The divacancy in Si (charge -1, spin 1/2, about Cs symmetry, nucleus: Si with 4 Si at 2.35 to 2.37 Å, 8.86 Å from the atom with the most spin, mean of 2 alike) was studied in DD-PBE0 on HSE06 geometries (remark: the ground state is unsure; may not be the lowest state of this charge; may be spin-contaminated; not the lowest state that a search found), where its net spin on the atom (in its Voronoi cell) equals -0.025 electrons.